We ran LAK ΔSCF on r2SCAN geometries on a Zn atom (neighbours O at 1.99, 1.99, 2.01, 2.02 and 2.32 Å; nearest metal Zn at 3.02 Å; 2.21 Å from the defect) at interstitial H (charge +1; as a hydroxyl; nearest metals Zn at 2.2 Å, Ga at 2.5 Å, Zn at 2.5 Å, Zn at 2.9 Å and Ga at 3.0 Å) in amorphous Ga-Zn oxide (Ga:Zn = 1:2) (remark: not checked against measurements; a learned potential made the glass; without the cell's charged background, about 0.2 eV higher per unit of positive charge) and found that its Zn 2p core-level binding energy shift relative to the Zn average in the defect-free film is 0.15 eV. When the recoil ejection of Cl from the surface of surface of amorphous InGaZnO4, initially bare, with 1.7 HCl per nm² added (5.158 eV primary knock-on atom Cl, 0.61 Å deeper than the outermost atom, 1 Cl–Ga bond to the slab, directed along the normal toward vacuum, 1.16 nm² cell, 0 K, one simulation) is calculated with r2SCAN molecular dynamics (remark: a learned potential made the glass), the potential energy change at 10.3 fs is 0.83 eV, the potential energy change at 20.8 fs is 1.83 eV, the potential energy change at 34.3 fs is 2.70 eV, the potential energy change at 50.8 fs is 3.38 eV, the potential energy change at 68.8 fs is 3.74 eV and the potential energy change at 91.3 fs is 3.98 eV. We ran PBEsol on r2SCAN+rVV10 geometries on a shorted capacitor of polar (Pca21) Hf0.5Zr0.5O2 (111) between Ru(0001) electrodes (6 cation planes thick, ordered alloy, hcp Ru strained to fit the film, abrupt single-domain model, polarization counted from cubic fluorite, with Sc in place of all the outermost cations and 1/2 O removed for each outermost cation at its top interface, polarized toward the top interface) (remark: the same calculation in HSE06 missed its lab check) and found that its Schottky barrier for electrons ΦBn (P away from the contact) is 1.55 eV, its conduction-band offset from the electrode Fermi level (P toward the interface) is 1.86 eV, its hole barrier height for polarization directed away from the interface is 2.44 eV and its p-type Schottky barrier with polarisation pointing towards the interface is 2.13 eV. When a Cu_Al center in Al4Sb3As [P-43m] (chemically ordered alloy) is calculated with HSE06 (remark: spin-orbit coupling matters here, and is left out; less sure for a partly filled d or f shell; this method missed its lab check), the charge-state transition level (0/-1) referenced to the VBM is 0.33 eV, the charge-state transition level (0/-1) under the CBM is 1.10 eV, the charge-state transition level (-1/-2) referenced to the VBM is 0.84 eV and the charge-state transition level (-1/-2) under the CBM is 0.58 eV. We ran ωB97M-V//ωB97X-D3(BJ) on the gas-phase dissociation CoCp(C2Me2)(CO)⁺ → CoCp(CO) + MeC≡CMe⁺ (C2Me2: 2-butyne) (remark: not checked against measurements; the double hybrid and the other functionals disagree) and found that its reaction energy for dissociation at 0 K is 3.75 eV. We ran rev-vdW-DF2 on an ordered monolayer of the alcohol C4H10O (R-OH → RO* + ½ H2, R = butyl) on bare Mo(110) surface (molecular coverage 4.77 nm⁻², 1 per periodic cell) (remark: this kind of calculation missed its lab check) and found that its monolayer thickness (top atom of the uncoated surface to top atom of the molecules, excluding H) is 5.7 Å. When the etch step (*O)3SiF + HF(g) + HF(g) → (*O)2SiF2 + *OH + HF(g) (HF breaking the Si-O back bond, with a second HF as the proton's relay) on α-quartz SiO2(10-10) with 7.6 vicinal silanols per nm² (1.31 nm² cell) is calculated with RPBE//r2SCAN+rVV10 (remark: not checked against measurements; a better way to the gas may need less; the reference surface relaxed to a lower form), the desorption energy E_des of the volatile product is -0.01 eV. When a Zn atom (bonded to 4 O; 3.90 Å from the defect) at interstitial H (charge +1; as a hydroxyl; nearest metals Zn at 2.4 Å, Zn at 2.4 Å, Zn at 2.5 Å, In at 2.8 Å and Ga at 2.8 Å) in amorphous multicomponent oxide with In, Ga and Zn cations in a mole ratio of 1:3:6 is calculated with LAK on r2SCAN geometries (remark: such values missed their lab check; a learned potential made the glass; includes a lasting rearrangement of the glass), the ⁶⁷Zn quadrupole coupling constant (C_Q) is 23.2 MHz. We ran RPBE//rev-vdW-DF2 on the surface reaction HCOOH(ads) → HCO(ads) + OH(ads) on CH2CHCHCH2-covered Ru(0001) (2.0 CH2CHCHCH2 per nm²) (A = 1.02 nm²) and found that its ETS − EIS, with the adsorbed reactant as initial state is 0.56 eV and its change in transition-state energy from the clean surface, with both energies relative to the gas is 0.13 eV. We ran r2SCAN on r2SCAN+rVV10 geometries on a surface Hf atom (bonded to 3 O and 3 F, and to O of the adsorbate; 2.7 Å below the adsorbate-free surface's top heavy atom) beside intact adsorbed iPrOH on amorphous HfO2 with 6.7 F atoms/nm² (0.84 nm⁻² coverage) (remark: one small patch, and a learned potential made the glass; the surface is metastable, as it has a lower form; a bond of the surface opens) and found that its ground-state q_Bader(Hf) is 2.70 e and its Hf Bader charge (core-hole state, incl. hole charge) is 2.87 e. We ran HSE06 on r2SCAN geometries on Li-doped ZnTe (F-43m, 6.25% of Zn sites substituted, 1.1×10²¹ cm⁻³) (ordered neutral dopants, r2SCAN+rVV10 lattice parameters of the pristine host, spin-orbit coupling neglected) (remark: not checked against measurements) and found that its hole–dopant coupling strength (RMS matrix element × cell volume, Δk = 0.73 Å⁻¹, 0.23 eV from the VBM) is 37 eV Å³. We ran r2SCAN on the Be_i–P_N pair in wurtzite gallium nitride (charge +2, Cs symmetry, local vibrational mode: the 4th highest of 6, in a phonon gap) and found that its inclination to the c axis of the motion of the beryllium atom in the defect is 9 °. We ran r2SCAN on an O atom (neighbours Ga at 1.89 Å (which has 4 O), Ga at 1.93 Å (4 O), Ga at 1.98 Å (4 O); 2.02 Å from the defect) at an O vacancy (charge +2; the missing O was bonded to 3 Ga; nearest metals Ga at 2.3 Å, Ga at 2.3 Å, Ga at 2.5 Å, Ga at 3.1 Å and Ga at 3.1 Å) in amorphous-phase Ga2O3 (remark: not checked against measurements; a learned potential made the glass; without the cell's charged background, about 0.2 eV higher per unit of positive charge; with the core hole its sign may differ) and found that its initial-state O 1s binding energy relative to the average for oxygen in the defect-free film is 0.71 eV and its initial-state ΔBE(O 1s) vs. the same atom without the defect is 1.10 eV. When a C atom (in C6H18N3Sn; bonded to 3 H and N; one of 6 alike) of the adsorbed product of the step Ge-H* + Sn(NMe2)4 → Ge-Sn(NMe2)3* + HNMe2 on (2×1)-reconstructed Ge(100) surface with each dimer atom capped by one H (0.78 nm⁻² coverage) is calculated with r2SCAN on r2SCAN+rVV10 geometries (remark: the product may have lower forms), the ground-state q_Bader(C) is 0.38 e, the C Bader charge (core-hole state, incl. hole charge) is -0.74 e, the adsorbate Bader electron gain in the core-hole state (overstates charge transfer) is 0.20 and the CLS_max − CLS_min for C 1s over like atoms (initial state) is 0.13 eV. When a P_Si center in sinoite (disilicon dinitride oxide) (net spin moment: 0 μB for charge -1, 1 μB for charge -2) is calculated with DD-r2SCAN (remark: it has rearranged away from the named sites; one charge is never the lowest (negative U); from an extrapolated curve; such values missed their lab check), the E_rel (q = -2, from the q = -1 geometry) is 2.32 eV. When sphalerite-structure AlN:(Ga,La) with 12.5 at.% Ga and 12.5 at.% La relative to all cations (unstressed, disorder represented by a single Al36Ga6La6N48 quasirandom cell) is calculated with r2SCAN+rVV10 (remark: not checked against measurements), the a-axis lattice constant is 4.524 Å. We ran BEEF-vdW on rescaled rev-vdW-DF2 geometries on Al/Ru-terminated RuAl(110) with one Al atom 2.1 Å below the surface replaced by Sb (remark: the same calculation in rev-vdW-DF2 missed its lab check on pure metals) and found that its Sb-on-Al defect formation energy E_f (chemical potentials: gas-phase SbH3 − 3/2 H2 for Sb, elemental solid for Al) is -0.21 eV and its segregation energy ΔE_seg referenced to a like site 4.2 Å beneath the surface (negative values favour this site) is 0.03 eV. When cleavage fracture on a (111) plane decorated with Li_Ir substitutional defects in iridium (Ir) [Fm-3m] (Li areal density 3.91 nm⁻², i.e. 1 per 4 in-plane primitive cells, uncharged cell, interlayer spacing 2.22 Å at the cut) is calculated with PBEsol on rescaled r2SCAN geometries (remark: not checked against measurements), the relaxed W_sep (total for the two surfaces) is 5.28 J/m^2. When polar orthorhombic (Pca21) HfO2 with Al on 3.12% of the cation sites, Y on 3.12% of the cation sites and compensating vacancies on 1.56% of the O sites (stress-free, one quasi-random Hf30AlYO63 cell) is calculated with r2SCAN+rVV10, the effective coordination number of oxygen is 3.3 and the average first-shell bond length of O is 2.119 Å. We ran r2SCAN ΔSCF on r2SCAN+rVV10 geometries on a surface Zn atom (bonded to 4 O, and to Cl of the adsorbate; 1.2 Å below the adsorbate-free surface's top heavy atom; one of 2 alike) beside reacted Cl2 (split into Cl (on Zn) and Cl (on O and Zn)) on hydroxylated wurtzite ZnO(0001), with 5.6 bridging OH per nm² (coverage 0.92 per nm²) (remark: its lab check passed, but had no case like this; the slab has an unscreened polarization field; other products may be lower) and found that its final-state contribution to the Zn 2p3/2 core-level shift relative to the substrate peak is 0.26 eV. When a self-supporting film (orientation (111), thickness 1.19 nm) of gold (Au) [Fm-3m] (slab of 5 atomic layers, ordered F adlayer (6.8 atoms/nm²) on the top surface, 300 K, transport along [1-21]) is calculated with PBEsol + non-self-consistent spin-orbit coupling on rescaled r2SCAN geometries (remark: not checked against measurements), the ballistic conductance per unit width is 11.2 G₀/nm, the area-normalized ballistic conductance is 0.733 ×10¹⁵ S/m², the ballistic conductance per unit area relative to bulk is 0.830, the conductivity ratio σ/σ_bulk assuming equal, constant relaxation times is 0.676 and the ballistic conductance relative to the clean film along the same crystal direction is 0.839. When the H_i–Va_Ga pair in cubic gallium phosphide (charge -2, C3v symmetry, local vibrational mode: the highest of 3, mainly a stretch of P-H) is calculated with r2SCAN, the harmonic vibrational frequency is 2334 1/cm, the ω_harm (64-site cell, 1 k-point) is 2343 1/cm and the harmonic frequency with the defect's H replaced by D is 1677 1/cm. When an In atom (bonded to 5 O; 3.56 Å from the defect) at an O vacancy holding one H (charge -1; as H on metal; the missing O was bonded to 1 In and 3 Zn; nearest metals Zn at 1.3 Å, In at 2.0 Å, Zn at 2.1 Å, Zn at 2.3 Å and Zn at 3.1 Å) in amorphous In-Zn oxide (In:Zn = 1:3) is calculated with r2SCAN (remark: such values missed their lab check, which had only other elements; a learned potential made the glass; it may ionize in a larger cell; metals trap two of the electrons, and in HSE06 such forms are almost never as stable as charge +1), the ¹¹⁵In C_Q is 124 MHz and the asymmetry ηQ of the quadrupole coupling tensor is 0.53. We ran HISS on a near-interface Si dangling bond with three Si back-bonds at HfO2/Si(001) (0.6 Å into the Si from interface 1, the upper (001) face of Si against HfO2, total charge 0, reaction: Si• + NH3 → Si-NH2 + H) (remark: one path at one site in one model; the bonds that change differ from those named; the released atom ends up bonded, not free; the products have a lower arrangement; not checked against measurements) and found that its energy of the transition state relative to the final state is 0.85 eV.